| Crystal | Space group | Case | Method | Remark | Result |
|---|---|---|---|---|---|
| Sr5Ge2N6 | C2/c | interstitial N | r²SCAN with HSE06 band edges | further charges may be stable | trap level Et − Ev (−1/0) 1.79 eV; trap depth Ec − Et (−1/0) 0.72 eV |
| BaSrLaBiO6 (010) | P-1, #2 | outermost layer O, subsurface O and Sr, from the bulk band edges | DFT (r2SCAN) | - | E_vac − E_CBM 3.4 eV |
| BaAl4O7 (100) | Pmn21, #31 | outermost layer half a layer of BaO, subsurface Al | DFT (r2SCAN) | - | Δz of surface O (positive away from the slab center) 0.14 angstrom; Δz of surface Ba (positive away from the slab center) -0.08 angstrom |
| CaAg2O4 | I41/a, #88 | H_i center | hybrid DFT (HSE06) | further charges may be stable | trap level Et − Ev (0/+1) 1.82 eV; trap depth Ec − Et (0/+1) 0.66 eV |
| titanite-type CaGe2O5 | C2/c, #15 | N_O center, site 8f at 0.19 0.44 0.93 | r²SCAN with HSE06 band edges | - | number of unpaired spins in charge state +3 0.00; number of unpaired spins in charge state +2 1; number of unpaired spins in charge state +1 0.00; number of unpaired spins in charge state 0 1; number of unpaired spins in charge state -1 0.00 |
| α-quartz silica | - | As_Si–Ga_Si center | PBE0 | - | pairing energy (energy cost of separating the pair) for As_Si^{•} + Ga_Si^{×} ⇌ (As_Si-Ga_Si)^{•} 0.48 eV; pairing energy (energy cost of separating the pair) for As_Si^{•} + Ga_Si′ ⇌ (As_Si-Ga_Si)^{×} 1.38 eV; pairing energy (energy cost of separating the pair) for As_Si′ + Ga_Si′ ⇌ (As_Si-Ga_Si)′′ -0.84 eV |
| BaMg2Bi2 (10-10) | P-3m1, #164 | outermost layer half a layer of Ba, subsurface MgBi, from the bulk band edges | r²SCAN+rVV10 | - | ionization potential 3.0 eV |
| AcSF | P4/nmm | Mg on Ac's site | r²SCAN with HSE06 band edges | further charges may be stable | trap level Et − Ev (−1/0) 0.76 eV; trap depth Ec − Et (−1/0) 2.16 eV |